Computed values

At the r2SCAN meta-GGA level, tetragonal TiAl (titanium aluminide) (P4/mmm) (L1_0 phase under (001) equibiaxial tension with the out-of-plane stress relaxed) (remark: not checked against measurements; run without spin, though a magnetic state lies lower at the highest stress; approximate; only a few wavevectors were tested) shows a true stress at the first instability (by a soft phonon) of 8.35 GPa and an engineering biaxial strain at the first instability of 6.7 %. At the r2SCAN meta-GGA level, hexagonal Al3 Ir1 (P6_3/mmc) (Na3As-type crystal, [2-1-10] tensile test, cell otherwise free to relax) (remark: not checked against measurements; approximate; only a few wavevectors were tested) shows a true stress at the first instability (by a soft phonon) of 6.46 GPa and an engineering tensile strain at the first instability of 4.2 %.